Computed values

CaFeMoO4 (Pmc21) by r2SCAN+U => theoretical band gap 1.57 eV
Ba3Cd2Sc2P2O5 (I4/mmm), (105) surface by r2SCAN meta-GGA => ionization energy 2.83 eV
orthorhombic VAl$_2$O$_4$ (Pma2, #28) by r2SCAN+U => highest magnetic moment on any atom 2.10 μB, magnetization 0.00 T, energy advantage of parallel spin alignment over the best alternative arrangement -254.8 meV per magnetic atom
hexagonal GaCo$_3$Mn$_2$ (P6$_3$/mmc, #194) by r2SCAN meta-GGA => highest magnetic moment on any atom 3.84 μB, magnetization 1.94 T, absolute DOS spin polarization at E$_F$ 6 %, energy advantage of parallel spin alignment over the best alternative arrangement 57 meV per magnetic atom
SbO2F (C2/c), (100) surface by r2SCAN meta-GGA => surface energy σ 0.59 J/m2
tetragonal Mn$_7$V$_2$Nb$_3$ (P4/mmm, #123) by r2SCAN meta-GGA => formation enthalpy -0.06 eV/atom
monoclinic NbCo$_2$BaN$_3$ (P2$_1$/m, #11) by r2SCAN meta-GGA => volume 13.8 Å^3/atom
V3B4 (Immm), (112) surface by r2SCAN meta-GGA => work function φ 4.72 eV
AgNbS2 (P63/mmc) by r2SCAN+rVV10 => net spin moment 0.00 Bohr magnetons per atom
monoclinic Ta$_4$AlK$_3$Si$_2$O$_{17}$ (C2/m, #12) by r2SCAN meta-GGA => formation enthalpy -2.95 eV/atom
FeO2 (P42/mnm) by r2SCAN meta-GGA => highest magnetic moment on any atom 2.93 μB, magnetization 0.00 T, energy advantage of parallel spin alignment over the best alternative arrangement -198 meV per magnetic atom
monoclinic ZnGeF$_4$ (Cc, #9) by r2SCAN meta-GGA => calculated density 4.60 g/cm^3, energy relative to the most stable decomposition products 93 meV per atom, E$_{coh}$ 3.80 eV/atom